DFT results

DFT-r2SCAN gives rhombohedral Cd<sub>2</sub>Hg<sub>3</sub>S<sub>5</sub> [R-3m] a volume of 20.9 Å³/atom.

rev-vdW-DF2 gives orthorhombic SnCd<sub>2</sub>MgSe<sub>4</sub> [Imm2] a volume of 27.5 Å³/atom.

DFT-r2SCAN gives H-type La2Si2O7 [P-1] (-0.8% uniaxial strain along [010]) a static permittivity of 13.9.

RPA@r2SCAN predicts that monoclinic Al<sub>3</sub>GaBN<sub>5</sub> [Cm] has an energy of formation of -1.17 eV/atom.

r2SCAN+rVV10 predicts that tetragonal I (iodine) [I4/mmm] has a computed band gap of 0.00 eV. Experimentally, I (phase not stated) has a band gap of 1.3 eV (approximate).

PET-MAD-S 1.6 (machine-learned potential) predicts that Ag4Au5Zn [P2/m] (+1% uniaxial strain along [100], other dimensions held) has an energy relative to the unstrained cell of 0.722 meV/atom and a uniaxial stress, positive in tension of 1.319 GPa.

SCAN gives tetragonal ZnMgS<sub>2</sub> [P-4m2] a volume of 20.9 Å³/atom.

rVV10 predicts that monoclinic C<sub>2</sub>H<sub>6</sub>Hg [P2<sub>1</sub>/c] (+2.25% [001]/[010] shear strain) (remark: doubtful) has a hole mass (harmonic mean over directions) of 1.944 m_e.